Computed values

When Re substitutional at the Mo site of freestanding single-layer 2H-MoS2 is calculated with HSE06 hybrid DFT (remark: depends on the cell's size; a hybrid suits the metal reservoir poorly; a lower bound, as the guest's own compounds aren't counted; not checked against measurements), the formation energy of the neutral defect (Mo-rich, Re from hcp Re) is 1.90 eV and the formation energy of the neutral defect (S-rich, Re from hcp Re) is -1.02 eV.
We ran rev-vdW-DF2 on Hf_W–H_ad defect pair in a free-standing trigonal-prismatic (2H) WSe2 monolayer (remark: the same atoms are lower as another defect; a lower bound, as the guest's own compounds aren't counted; not checked against measurements) and found that its E^f[X⁰] in the W-rich limit, with μ(Hf) from hcp Hf and μ(H) from H2(g) is -0.27 eV and its E^f[X⁰] in the Se-rich limit, with μ(Hf) from hcp Hf and μ(H) from H2(g) is -1.75 eV.